First-principles data

r2SCAN+rVV10 run on amorphous Al2O3 with 7.2 OH per nm², MoO2Cl2 adsorbed on a full inhibitor layer of benzenethiol (bound by PhSH + OH* → C6H5S* + H2O; 2.7 per nm²), less one molecule per cell,, 1.11 nm² cell (remark: one patch of a glass that a learned potential made; the slab has a lower form) finished: minimum Mo(molecule)–S(inhibitor) distance = 2.49 Å, shortest oxygen–aluminum distance, from the molecule to the surface = 1.89 Å, Δz of the precursor's Mo from the undisturbed layer's top heavy atom, positive above it = -0.9 Å, Bader net charge of the adsorbate = -0.46 e
r2SCAN+rVV10 run on bare TiN(100), MoO2Cl2 adsorbed on a full inhibitor layer of diethyl sulfide (bound by Et2S → C2H5S* + C2H5*; 2.2 per nm²), less one molecule per cell,, 1.78 nm² cell finished: minimum Mo(molecule)–S(inhibitor) distance = 2.42 Å, shortest oxygen–titanium distance, from the molecule to the surface = 1.88 Å, Δz of the precursor's Mo from the undisturbed layer's top heavy atom, positive above it = -1.0 Å, Bader net charge of the adsorbate = -1.23 e